{"compound": "Mn5Ni8Sn3", "space_group": "#166", "method": "r2SCAN", "formation energy [eV per atom]": -0.24}
{"compound": "Pt2TiSi", "space_group": "Pnma", "method": "r2SCAN", "formation energy [eV per atom]": -0.92}
{"compound": "Cs2Ni(NO3)4", "space_group": "#2", "method": "r2SCAN+rVV10", "formation energy [eV per atom]": -0.86}
{"compound": "Hf32O", "space_group": "#221", "system": "no spin", "method": "r2SCAN", "formation energy [eV per atom]": -0.10}
{"compound": "sigma-phase Nb2Ir", "method": "r2SCAN+rVV10", "formation energy [eV per atom]": -0.53}
{"compound": "SrSnO3", "space_group": "Cmcm", "method": "r2SCAN", "formation energy [eV per atom]": -2.48}
{"compound": "YInTe2", "space_group": "#166", "method": "r2SCAN+rVV10", "formation energy [eV per atom]": -1.15}
{"compound": "LaDyO3", "space_group": "#62", "method": "r2SCAN", "formation energy [eV per atom]": -3.78}